First-principles data

compound  functional  remark  result
Sc(0001) on V2C(110) (ζ-Fe2N structure)  r2SCAN+rVV10  -  work of separation (WoS) 3.69 J/m²; Wad (capped at 2γ_metal) 3.00 J/m²; contact angle θ 0 °; interfacial distance 1.72 Å
cubic ZnS(110)/cubic ZnTe(110)  r2SCAN+rVV10  -  work of interfacial separation 0.166 J/m²; shortest film–substrate distance 3.53 Å; interfacial dipole 0.0315 eV
cubic Ag(110)/tetragonal ZnSnAs2(110)  r2SCAN+rVV10  this method failed a lab check: work of separation  work of interfacial separation 1.37 J/m²
orthorhombic NiSb2(010)/tetragonal CuAl2(110), fit 4  r2SCAN+rVV10  -  work of interfacial separation 1.39 J/m²; shortest film–substrate distance 2.37 Å; ΔΦ (film relative to the substrate) 0.0924 eV
W(110)/BaO(110)  r2SCAN+rVV10  this method failed a lab check: a work of adhesion's change between two substrates  work of separation (WoS) 1.80 J/m²; Wad (capped at 2γ_metal) 1.80 J/m²; contact angle θ 123 °
C2 Ni5Ge3(100) on I4/mmm Ca4As2O(001)  r2SCAN+rVV10  this method failed a lab check: work of separation  work of interfacial separation 2.10 J/m²
hexagonal NbN(10-10)/cubic PbSe(100)  r2SCAN+rVV10  this method failed a lab check: work of separation  work of interfacial separation 0.562 J/m²
Bi(0001)/Al-ended Ti2AlC(0001)  r2SCAN+rVV10  -  work of separation (WoS) 0.780 J/m²; Wad (capped at 2γ_metal) 0.622 J/m²; contact angle θ 0 °; interfacial distance 2.58 Å
NiAl(110)/polar orthorhombic hafnia-structured HfO2(210)  r2SCAN+rVV10  this method failed a lab check: a work of adhesion's change between two substrates  work of separation (WoS) 1.20 J/m²; Wad (capped at 2γ_metal) 1.20 J/m²; contact angle θ 114 °
tetragonal Sn(101)/orthorhombic IrSi(011), fit 4  r2SCAN+rVV10  -  work of interfacial separation 1.92 J/m²; shortest film–substrate distance 2.63 Å; ΔΦ (film relative to the substrate) -0.835 eV
tetragonal TiSb2(112)/rhombohedral ZnPtF6(01-12)  r2SCAN+rVV10  this method failed a lab check: work of separation  work of interfacial separation 1.50 J/m²
cubic Pt(110)/tetragonal Ti2N(111), fit 3  r2SCAN+rVV10  -  work of interfacial separation 5.62 J/m²; shortest film–substrate distance 2.21 Å; ΔΦ (film relative to the substrate) 1.07 eV
monoclinic TiS3(001)/rhombohedral Al2O3(11-23), fit 3  r2SCAN+rVV10  -  work of interfacial separation 0.623 J/m²; shortest film–substrate distance 2.44 Å; interfacial dipole -0.846 eV
P-4m2 InGaP2(100) [zincblende (110)] on I4/mmm Na2HgO2(001), fit 2  r2SCAN+rVV10  -  work of interfacial separation 0.434 J/m²; shortest film–substrate distance 2.28 Å; interfacial dipole 2.43 eV
R-3c LaAlO3(11-20) on R-3m RbTmO2(10-14)  r2SCAN+rVV10  -  work of interfacial separation 0.835 J/m²; shortest film–substrate distance 2.31 Å; interfacial dipole 2.22 eV
TaN(10-11) [P-62m]/cubic Ta(110), fit 2  r2SCAN+rVV10  -  work of interfacial separation 4.42 J/m²; shortest film–substrate distance 1.96 Å; ΔΦ (film relative to the substrate) -0.774 eV
hexagonal Ta5N6(10-10)/hexagonal Ti3Se4(10-10)  r2SCAN+rVV10  -  work of interfacial separation 2.94 J/m²; shortest film–substrate distance 1.96 Å; ΔΦ (film relative to the substrate) -0.517 eV
tetragonal CuAl2(101)/orthorhombic Sr2Sn(001)  r2SCAN+rVV10  this method failed a lab check: work of separation  work of interfacial separation 1.52 J/m²
cubic ZrO2(110)/rhombohedral ZnTiO3(10-14)  r2SCAN+rVV10  -  work of interfacial separation 1.91 J/m²; shortest film–substrate distance 1.88 Å; interfacial dipole -1.36 eV
tetragonal AlInAs2(100) [zincblende (110)]/tetragonal BiOI(001)  r2SCAN+rVV10  -  work of interfacial separation 0.245 J/m²; shortest film–substrate distance 3.67 Å; interfacial dipole 0.306 eV
orthorhombic Cu2CdSiSe4(010)/tetragonal CuPN2(110)  r2SCAN+rVV10  -  work of interfacial separation 0.782 J/m²; shortest film–substrate distance 1.94 Å; interfacial dipole -0.468 eV
cubic ErMg(100)/orthorhombic NiSi(001)  r2SCAN+rVV10  -  work of interfacial separation 3.70 J/m²; shortest film–substrate distance 2.62 Å; ΔΦ (film relative to the substrate) -1.69 eV
cubic TiN(100)/hexagonal BeO(10-10)  r2SCAN+rVV10  this method failed a lab check: work of separation  work of interfacial separation 0.839 J/m²
Ag(111)/TiO2-ended BaTiO3(001)  r2SCAN+rVV10  this method failed a lab check: a work of adhesion's change between two substrates  work of separation (WoS) 0.900 J/m²; Wad (capped at 2γ_metal) 0.899 J/m²; contact angle θ 106 °